First-principles data

- Sr4Be4Ge19 (I-43m): r²SCAN magnetization M 0.00 μ_B/atom
- ZnNb6C3Sb2 (Cmcm, #63): r²SCAN V/N 15.4 A^3/atom
- NbTiN2 (C2/m, #12): r²SCAN compression modulus 305 GPa
- SnSeS (Pnma, #62), Ag at an interstitial site (Ag_i): r2SCAN+rVV10 ΔV on adding one Ag atom 20.4 Å^3, change in the cell's net magnetic moment due to a single silver interstitial 0.00 Bohr magnetons
- PtCd4O6 (R-3c, #167): r²SCAN V/N 13.3 A^3/atom
- CoNi2AgO6 (C2/m, #12): r2SCAN+U+rVV10 V/N 11.1 A^3/atom
- Ni2Sm2Si2Br (P-4m2, #115): r²SCAN area-averaged γ of the equilibrium crystal shape (ECS) 0.77 J/m^2, dominant facet family's share of the equilibrium crystal shape (ECS) area 49 %, Wulff shape flatness 2.45, elongation of the crystal's equilibrium form 1, Wadell sphericity of the Wulff polyhedron 0.81, E_f of a 5 nm nanoparticle -0.909 eV/atom
- InSbS3 (Pnma, #62): HSE06+D3 calculated electronic band gap 2.04 eV
- Sn5Cu2Pt3Hf3Sc2(10-1) slab (C2, #5): r²SCAN specific surface energy 1.89 J/m^2
- La2Te3O12 (P-3m1, #164): HSE calculated electronic band gap 4.09 eV
- Bi3Nb8N6 (P-3): r²SCAN density 9.01 g/cm³, energy relative to competing phases 161 meV/atom, cohesive energy per atom 5.96 eV/atom, DOS(EF) 0.40 per eV per atom
- cesium thioantimonate(V) (Pnma, #62), (001) slab: r2SCAN+rVV10 specific surface energy 0.28 J/m^2